{"compound": "Tc3N", "space_group": "P-6m2", "system": "spin-orbit: if heavy", "method": "isotropic Eliashberg theory in r²SCAN", "isotropic Eliashberg T_c (r2SCAN, SOC-corrected where applicable) [K]": 2.6}
{"compound": "CrRu5B12", "space_group": "P-6m2", "system": "spin-orbit: if heavy", "method": "isotropic Eliashberg theory in r²SCAN", "isotropic Eliashberg T_c (r2SCAN, SOC-corrected where applicable) [K]": 0.0}
{"compound": "Sc5Te4Se", "space_group": "I4/mmm", "system": "spin-orbit: if heavy", "method": "Eliashberg theory (on r²SCAN's linear response, with PBEsol's spin-orbit correction)", "isotropic Eliashberg T_c (r2SCAN, SOC-corrected where applicable) [K]": 2.2, "anisotropic Eliashberg T_c (r2SCAN, with any spin-orbit correction) [K]": 3.3, "electron-phonon mass enhancement parameter λ": 0.64, "Allen-Dynes logarithmic average frequency ω_ln (r2SCAN, any SOC correction included) [meV]": 10.7, "Sommerfeld constant from r2SCAN with any spin-orbit coupling correction included [mJ/(mol K²)]": 26.05, "defect-free London length λ_L calculated with r2SCAN, including the spin-orbit correction if any [nm]": 75}
{"compound": "Ti3Nb3Sb2", "space_group": "R32", "system": "spin-orbit: if heavy", "method": "Eliashberg theory (on r²SCAN's linear response, with PBEsol's spin-orbit correction)", "isotropic Eliashberg T_c (r2SCAN, SOC-corrected where applicable) [K]": 8.5, "anisotropic Eliashberg T_c (r2SCAN, with any spin-orbit correction) [K]": 8.7, "electron-phonon mass enhancement parameter λ": 0.87, "Allen-Dynes logarithmic average frequency ω_ln (r2SCAN, any SOC correction included) [meV]": 16.6, "Sommerfeld constant from r2SCAN with any spin-orbit coupling correction included [mJ/(mol K²)]": 38.42, "defect-free London length λ_L calculated with r2SCAN, including the spin-orbit correction if any [nm]": 83}
{"compound": "LaThSc2Sb4", "space_group": "R-3m", "system": "spin-orbit: if heavy", "method": "Eliashberg theory (on r²SCAN's linear response, with PBEsol's spin-orbit correction)", "isotropic Eliashberg T_c (r2SCAN, SOC-corrected where applicable) [K]": 0.0, "anisotropic Eliashberg T_c (r2SCAN, with any spin-orbit correction) [K]": 0.0, "λ_ep (r2SCAN, with any SOC correction)": 0.19, "Allen-Dynes logarithmic average frequency ω_ln (r2SCAN, any SOC correction included) [meV]": 13.4, "Sommerfeld constant from r2SCAN with any spin-orbit coupling correction included [mJ/(mol K²)]": 6.94, "λ⟨ω²⟩ [meV²]": 51}
{"compound": "ScBeB2", "space_group": "Cmcm", "system": "spin-orbit: if heavy", "method": "isotropic Eliashberg theory in r²SCAN", "isotropic Eliashberg T_c (r2SCAN, SOC-corrected where applicable) [K]": 0.0}
{"compound": "HfTiN2", "space_group": "I41/amd", "system": "spin-orbit: if heavy", "method": "Eliashberg theory (on r²SCAN's linear response, with PBEsol's spin-orbit correction)", "isotropic Eliashberg T_c (r2SCAN, SOC-corrected where applicable) [K]": 15.2, "anisotropic Eliashberg T_c (r2SCAN, with any spin-orbit correction) [K]": 15.5, "λ_ep (r2SCAN, with any SOC correction)": 0.98, "Allen-Dynes logarithmic average frequency ω_ln (r2SCAN, any SOC correction included) [meV]": 23.8, "Sommerfeld constant from r2SCAN with any spin-orbit coupling correction included [mJ/(mol K²)]": 7.10, "defect-free London length λ_L calculated with r2SCAN, including the spin-orbit correction if any [nm]": 38}
{"compound": "CuNb2BSe2", "space_group": "P3m1", "system": "spin-orbit: if heavy", "method": "isotropic Eliashberg theory in r²SCAN", "isotropic Eliashberg T_c (r2SCAN, SOC-corrected where applicable) [K]": 0.0}